Calculated properties

Within GGA-PBEsol, a (010) slab of Na6CdGe2 (C2/m) (5.2 Å slab) is found to have a work function of 2.40 eV.
A (100) slab of YNbSi (P4/nmm) (13.9 Å slab) was studied in LDA, where its work function equals 3.25 eV.
Within r²SCAN, the (110) surface of ZrNb2Mo (P4/mmm) (9.1 Å film) is found to have a work function of 4.27 eV.
Within GGA-PBEsol, a (100) slab of Hf2BN (Cmcm) (8.3 Å slab) is found to have a work function of 3.95 eV.
Within rMS-RPBEl, a (100) slab of BaMnRuP2 (I-4m2) (3.9 Å slab) is found to have a work function of 3.89 eV.
Within GAM, a (100) slab of WRh8 (I4/mmm) (8.1 Å slab) is found to have a work function of 4.30 eV.
Within r2SCAN+SOC, a (11-20) slab of LaPtPdIn (R3m) (6.9 Å slab) is found to have a work function of 3.49 eV.
Within r2SCAN+D3(BJ), a two-dimensional structure of SnAsSe3 (R3m) (layer count 1) is found to have a work function of 5.12 eV.